According to DFT (r2SCAN), Ba2Rh5B4 [Fmmm] has a shortest Rh–B distance of 2.16 Å and a shortest Ba–B distance of 3.13 Å.
According to DFT (r2SCAN), Fr3YF7 [Cm] has a shortest F–F bond length of 1.94 Å, a shortest Y–F distance of 2.16 Å and a shortest Fr–F distance of 2.98 Å.
At the DFT (r2SCAN) level, ZnSi64 [P-43m] shows a shortest Si–Si bond length of 2.35 Å and a shortest Zn–Si distance of 2.45 Å.
At the DFT (r2SCAN) level, Y2Cu12Al5 [R-3m] shows a shortest Cu–Al distance of 2.48 Å, a shortest Al–Al bond length of 2.51 Å and a shortest Y–Cu distance of 3.04 Å.
According to DFT (r2SCAN), Pd5Cu4Al [P4/mmm] has a shortest Pd–Cu distance of 2.56 Å and a shortest Pd–Al distance of 2.58 Å.
According to DFT (r2SCAN), Nd2Ru3Ge5 [Ibam] has a shortest Ru–Ge distance of 2.45 Å and a shortest Nd–Ge distance of 3.00 Å.
At the DFT (r2SCAN) level, HfAgGa2 [P4/mmm] shows a shortest Ag–Ga distance of 2.87 Å and a shortest Hf–Ga distance of 2.87 Å.
At the r2SCAN+rVV10 level, Ba4SbAsCl2 [P2/m] shows a shortest Ba–As distance of 3.25 Å, a shortest Ba–Cl distance of 3.35 Å and a shortest Ba–Sb distance of 3.35 Å.
According to DFT (r2SCAN), Y11Rh4Ga9 [Cmmm] has a shortest Y–Rh distance of 2.71 Å, a shortest Rh–Ga distance of 2.80 Å and a shortest Y–Ga distance of 3.07 Å.
At the r2SCAN+rVV10 level, Sr2MnSb2 [Pnma] shows a shortest Mn–Sb distance of 2.71 Å and a shortest Sr–Sb distance of 3.15 Å.
At the r2SCAN+rVV10 level, K2Pd3ThS6 [Fmmm] shows a shortest Pd–S distance of 2.35 Å, a shortest Th–S distance of 2.80 Å and a shortest K–S distance of 3.19 Å.
According to DFT (r2SCAN), Ca3Zn3Al2 [Pnma] has a shortest Zn–Al distance of 2.50 Å and a shortest Ca–Zn distance of 3.05 Å.
According to DFT (r2SCAN), La5Sn3S [P63/mcm] has a shortest La–S distance of 2.95 Å and a shortest La–Sn distance of 3.32 Å.
According to r2SCAN+U, Fe2Sc2O7 [Fd-3m] has a shortest Fe–O distance of 1.91 Å and a shortest Sc–O distance of 2.10 Å.
According to r2SCAN+rVV10, C21H14ClFO2 [P-1] has a shortest C–H distance of 1.08 Å, a shortest C–O distance of 1.24 Å, a shortest C–F distance of 1.34 Å, a shortest C–C bond length of 1.35 Å and a shortest C–Cl distance of 1.73 Å.
According to DFT (r2SCAN), MgV4S8 [R-3m] has a shortest V–S distance of 2.37 Å and a shortest Mg–S distance of 2.56 Å.
According to DFT (r2SCAN), CeNiGe2 [Cmcm] has a shortest Ni–Ge distance of 2.32 Å and a shortest Ce–Ge distance of 3.14 Å.
At the r2SCAN+rVV10 level, SrCaPb2Br8 [P2/m] shows a shortest Ca–Br distance of 2.89 Å, a shortest Pb–Br distance of 3.02 Å and a shortest Sr–Br distance of 3.03 Å.
According to DFT (r2SCAN), BaSr4Ni [C2/c] has a shortest Sr–Ni distance of 2.96 Å and a shortest Ba–Sr distance of 4.33 Å.
At the DFT (r2SCAN) level, Gd3Ru4Ge13 [Pm-3n] shows a shortest Ru–Ge distance of 2.48 Å, a shortest Ge–Ge bond length of 2.64 Å and a shortest Gd–Ru distance of 3.19 Å.
At the DFT (r2SCAN) level, CuZn2Ga [P4/mmm] shows a shortest Zn–Zn bond length of 2.48 Å and a shortest Cu–Ga distance of 2.58 Å.
According to DFT (r2SCAN), NiPu2ZrS5 [Cmc21] has a shortest Ni–S distance of 2.20 Å, a shortest Zr–S distance of 2.50 Å and a shortest Pu–S distance of 2.77 Å.
At the DFT (r2SCAN) level, SrRhInSn [R3m] shows a shortest Rh–In distance of 2.72 Å, a shortest Rh–Sn distance of 2.79 Å and a shortest Sr–Rh distance of 3.08 Å.
At the r2SCAN+rVV10 level, C6H7O3F [P1] shows a shortest C–H distance of 1.09 Å, a shortest C–F distance of 1.39 Å and a shortest C–O distance of 1.42 Å.